Simulation summary

Task: estimate the r2SCAN ΔSCF on r2SCAN+rVV10 geometries result for a surface Ir atom (bonded to 12 Ir; 3.4 Å below the surface's top heavy atom; one of 16 alike) of Ir(111), with a quarter layer of O in fcc hollows (2×2).
Answer: BE(Ir 4f7/2) relative to the Fermi edge with single-line experimental calibration 60.88 eV, binding energy offset of the iridium 4f7/2 photoemission peak from the substrate's own peak 0.07 eV, Ir 4f7/2 XPS shift due to initial-state effects, measured from the substrate's own peak 0.07 eV and ΔBE_final(Ir 4f7/2) vs. substrate peak 0.00 eV